First-principles data

the reaction cyclo[C(CHC)CHCHCHCH]* → CHCHCHC(CH)CHC* on Ru(0001) precovered with 3.9 O per nm², 1.02 nm² cell / r2SCAN+rVV10//rev-vdW-DF2 (remark: the same calculation in rev-vdW-DF2 missed its lab check on clean surfaces' barriers; the layer rearranges into a higher form than its reference, and a lower one may exist) / activation barrier from the adsorbed reactant 1.17 eV / reverse activation barrier from the adsorbed product 0.52 eV
COH* → CO* + H* on Mo(111) / rev-vdW-DF2 (remark: this method missed its lab check) / activation barrier from the adsorbed reactant 0.38 eV